First-principles data

[rigid-ion Morse (force field)] ZrTiO4 (#31), (001) biaxial strain, ε = -1%: mean atomic volume = 11.5 Å3/atom
[GGA-PBE] KAgH2O2 (#6): theoretical VBM–CBM gap = 1.15 eV
[LDA] Ga3SbAs2 (#156): mean atomic volume = 24.1 Å3/atom
[LDA] MnCoNi6 (#123), uniaxial strain ∥ [110]: -3%: D(E) averaged from about 0.2 eV below to about 0.2 eV above E_F = 1.262 states/eV per atom, DOS spin polarization near E_F = -53.12 %, largest on-site spin moment = 2.973 μB